{"formula": "UCrO4", "sg": "P21/c, No. 14", "xc": "HSE", "maximum spin magnetic moment on a single atom [μ_B]": 2.390}
{"formula": "MnNiZnCd5", "sg": "Amm2, No. 38", "xc": "PBEsol+DMFT", "calculated VBM–CBM gap [eV]": 0.00}